Calculated properties

According to PBEsol, Y2TiAg6 (P6/mmm) has a formation energy per atom of -0.1 eV per atom. At the HSE06 level, CsKMg2BiSb (Aem2) shows a formation energy per atom of -0.6 eV per atom. According to vdW-DF2, tetragonal SrMg2PbGe (I4mm) (remark: doubtful: it includes the strain energy of another functional's geometry) has a formation energy per atom of -0.4 eV per atom. At the BEEF-vdW level, hexagonal NbIrCo (P63/mmc) shows a formation energy per atom of -0.4 eV per atom. According to LDA, orthorhombic red lead (Pbam) (remark: doubtful: it includes the strain energy of another functional's geometry) has a formation energy per atom of -1.3 eV per atom. Experiment gives Pb3O4 (tetragonal, P42/mbc) a formation enthalpy of -734.7 kJ/mol (298 K). According to PBEsol, tetragonal LiAgSr2Te2F2 (P-4m2) has a formation energy per atom of -2.1 eV per atom. At the LAK level, tetragonal Cd5SSe3Te (I4mm) (remark: doubtful: it includes the strain energy of another functional's geometry) shows a formation energy per atom of -0.6 eV per atom. At the rSCAN level, hexagonal Zr4TlCdC2 (P-6m2) (remark: doubtful: it includes the strain energy of another functional's geometry) shows a formation energy per atom of -0.7 eV per atom. According to RPA@r2SCAN, tetragonal Pd2Ni2GeSi (P4mm) has a formation energy per atom of -0.5 eV per atom. According to RPA@PBEsol, orthorhombic Ni5Si3 (Cmmm) (remark: doubtful: it includes the strain energy of another functional's geometry) has a formation energy per atom of -0.4 eV per atom. At the MACE-MPA-0 (machine-learned potential) level, hexagonal NaTaO2 (P63/mmc) shows a formation energy per atom of -2.2 eV per atom. At the r2SCAN level, CdHg4Se2Te3 (C2/m) shows a formation energy per atom of -0.2 eV per atom.